First-principles data

isolated H adatom on an unsupported WSi2N4 monolayer was studied in HSE06 (remark: not checked against measurements), where its binding energy of the free neutral atom to the sheet (positive if bound) equals 0.44 eV.
Interstitial Ni in Si2CN4 (space group Aea2) was studied in r2SCAN with HSE06 band edges (remark: a lower state may be missing; less sure for a partly filled d or f shell; a charge may not be stable; an unsure finite-size correction; the carriers may be the host's own; the host's gap may be too narrow), where its E(2-/3-) - E_VBM equals 5.73 eV and its E_CBM - E(2-/3-) equals 0.04 eV.